Calculated properties

Ge4STe2Se (Pm)
functional: rVV10
remark: doubtful: the cell and its end members may not have kept one structure
formation energy referenced to the Pm phases of Ge<sub>4</sub>SSe<sub>3</sub> and Ge<sub>4</sub>STe<sub>3</sub>: 26.93 meV atom⁻¹